Computed values

With PBE, we obtain for ordered BaZr<sub>0.5</sub>Ti<sub>0.5</sub>O<sub>3</sub> [Fm-3m, no. 225] an energy relative to the P4/mmm structure of -10.43 meV/atom.